DFT results

When Ta(N(CH3)2)5(NH3) adsorbed on N-terminated ε-TaN(10-11) is calculated with rev-vdW-DF2 (remark: some starts fell apart, so it may be short-lived), the closest Ta(ads)–N(surf) contact is 2.34 Å, the shortest Ta(adsorbate)–Ta(surface) bond length is 3.41 Å, the closest N(ads)–Ta(surf) contact is 2.20 Å, the closest C(ads)–Ta(surf) contact is 2.61 Å, the closest H(ads)–Ta(surf) contact is 2.05 Å and the max. Ta-N bond length (adsorbate) is 2.43 Å.